Calculated properties

Within r2SCAN+rVV10, aluminum chromium sulfide (AlCrS3) in Cmc21 is found to have an effective hole mass parallel to a of 3.3 m₀, a mh* along b of 3.5 m₀ and a hole effective mass along c of 3.8 m₀.

Within r2SCAN+rVV10, Li2Cd(CO3)2 in R-3 is found to have an average Bader volume of Li of 3.3 Å3, an average Bader volume of Cd of 13.9 Å3, an average Bader volume of C of 2.9 Å3 and an average Bader volume of O of 14.1 Å3.